First-principles data

Calculations on ScPd6Ge2 (P-62m) with WC yield a density of states N(E) averaged over approximately E_F ± 0.4 eV of 0.340 states/eV per atom.
With HSE, we obtain for a neutral Ni vacancy (site 2 of 4) in Ir3PtNi4Si8 (Pm) (32-atom cell) a density of states N(E) averaged over approximately E_F ± 0.4 eV of 0.190 states/eV per atom.
With r²SCAN-L, we obtain for Nb2AuC (P63/mmc) a density of states N(E) averaged over approximately E_F ± 0.4 eV of 0.555 states/eV per atom.
With GGA-PBEsol, we obtain for Mg4Ag4Zn7Ga (Immm) (middle pair) a density of states N(E) averaged over approximately E_F ± 0.4 eV of 0.287 states/eV per atom.
With r²SCAN+SOC, we obtain for Nb substituting for Ti in Ti2AlC MAX phase (P63/mmc) (1 in 16) a density of states N(E) averaged over approximately E_F ± 0.4 eV of 0.369 states/eV per atom.
With OFR2, we obtain for a neutral vacancy on the palladium sublattice (V(Pd)) (site 5 of 5) in ScNbPd14 (P4/mmm) (32-atom cell) a density of states N(E) averaged over approximately E_F ± 0.4 eV of 0.965 states/eV per atom.
Calculations on an indium atom occupying a tin lattice site (In(Sn)) (site 2 of 4) in SnGe2 (Pmm2) (1 in 8) with HSE yield a density of states N(E) averaged over approximately E_F ± 0.4 eV of 0.073 states/eV per atom.
With rev-vdW-DF2, we obtain for WAl3 (Pmm2) a density of states N(E) averaged over approximately E_F ± 0.4 eV of 0.337 states/eV per atom.
With optPBE-vdW, we obtain for Ag12Zn3Ga (P4/mmm) a density of states N(E) averaged over approximately E_F ± 0.4 eV of 0.288 states/eV per atom.
Calculations on a magnesium atom occupying a calcium lattice site (Mg(Ca)) in SrCaSi4 (I-4m2) (1 in 5) with OFR2 yield a density of states N(E) averaged over approximately E_F ± 0.4 eV of 0.300 states/eV per atom.
With r²SCAN, we obtain for TaRh (001) (Pmma) (4.8 Å film) a density of states N(E) averaged over approximately E_F ± 0.4 eV of 1.073 states/eV per atom.
With HSE, we obtain for an indium atom occupying a zinc lattice site (In(Zn)) in Zr5ZnSn3 (P63/mcm) (1 in 4) a density of states N(E) averaged over approximately E_F ± 0.4 eV of 0.561 states/eV per atom.
With r²SCAN, we obtain for Ru6RhAl7 (P4/mmm) a density of states N(E) averaged over approximately E_F ± 0.4 eV of 0.656 states/eV per atom, an isotropic shear modulus μ (Hill approximation) of 118.0 GPa, an isotropic Young's modulus in the Voigt–Reuss–Hill (VRH) scheme of 300.4 GPa, an elastic stiffness coefficient c11 of 353.4 GPa, an elastic stiffness coefficient c12 of 153.9 GPa and an elastic stiffness coefficient c13 of 152.7 GPa.
With GGA-PBEsol, we obtain for a cobalt atom occupying a nickel lattice site (Co(Ni)) in Ni3ZnSi2 (P6/mmm) (1 in 18) a density of states N(E) averaged over approximately E_F ± 0.4 eV of 0.436 states/eV per atom.
Calculations on a neutral vacancy on the scandium sublattice (V(Sc)) in Sc3Pd2NiSn3 (P-62m) (27-atom cell) with GGA-PBEsol yield a density of states N(E) averaged over approximately E_F ± 0.4 eV of 0.434 states/eV per atom.
With mBEEF, we obtain for Mg2Cu (Fddd) a density of states N(E) averaged over approximately E_F ± 0.4 eV of 0.319 states/eV per atom.
With optB88-vdW, we obtain for a neutral vacancy on the platinum sublattice (V(Pt)) in PtAuBi6 (C2/m) (32-atom cell) a density of states N(E) averaged over approximately E_F ± 0.4 eV of 0.473 states/eV per atom.
With GGA-PBEsol, we obtain for a neutral vacancy on the palladium sublattice (V(Pd)) (site 5 of 5) in ZrPd14Bi (P4/mmm) (32-atom cell) a density of states N(E) averaged over approximately E_F ± 0.4 eV of 0.993 states/eV per atom.
With mBEEF, we obtain for hexagonal BaFeO3 a density of states N(E) averaged over approximately E_F ± 0.4 eV of 0.222 states/eV per atom, a spin polarization near the Fermi level of -99.61 % and a maximum local spin moment of 3.871 Bohr magnetons.
With HSE, we obtain for BaAg3In4 (P4/mmm) a density of states N(E) averaged over approximately E_F ± 0.4 eV of 0.392 states/eV per atom.
Calculations on an antimony atom occupying a germanium lattice site (Sb(Ge)) in YTaGe (P4/nmm) (1 in 8) with HISS yield a density of states N(E) averaged over approximately E_F ± 0.4 eV of 0.604 states/eV per atom.
With HSE12s, we obtain for P substituting for N (site 2 of 3) in ScHf5N5 (P-1) (1 in 15) a density of states N(E) averaged over approximately E_F ± 0.4 eV of 0.273 states/eV per atom.
Calculations on Nb3WS8 (Cm) with MS-PBEl yield a density of states N(E) averaged over approximately E_F ± 0.4 eV of 0.532 states/eV per atom.
Calculations on a lead atom occupying a tin lattice site (Pb(Sn)) (site 3 of 3) in SnSi3 (Pm) (1 in 6) with r²SCAN+SOC yield a density of states N(E) averaged over approximately E_F ± 0.4 eV of 0.131 states/eV per atom.